When MgCdZnO3 in P3m1 (-1% biaxial strain in the (0001) plane) is calculated with HSE06 hybrid DFT, the theoretical lowest direct bandgap is 1.846 eV.

When CdHgZn2Se4 in P-42m is calculated with Stillinger-Weber (force field), the frequency of the lowest Γ-point optical mode (negative values denote imaginary frequencies) is 81.66 cm⁻¹.